Computed values

Calculations on ZrNb3C4 [R-3m, #166] with DFT-r2SCAN yield a DOS within ~0.4 eV of E_F of 0.319 states/eV per atom.
With DFT-r2SCAN, we obtain for a neutral Fe-on-Pd antisite in L12 Pd3Fe [Pm-3m] (32-atom cell) a DOS within ~0.4 eV of E_F of 0.673 states/eV per atom, a spin polarisation in the vicinity of the Fermi level of -45.04 %, a net spin magnetic moment per cell of 38.33 Bohr magnetons and a highest spin magnetic moment among all atomic sites of 3.538 Bohr magnetons.
With r2SCAN+D3(BJ)-ATM, we obtain for LaYCu2Sb4 [P4mm] a DOS within ~0.4 eV of E_F of 0.267 states/eV per atom.
With DFT-r2SCAN, we obtain for a Pb(Sb) center in ullmannite (NiSbS) (12.5% Pb substitution) a DOS within ~0.4 eV of E_F of 0.454 states/eV per atom.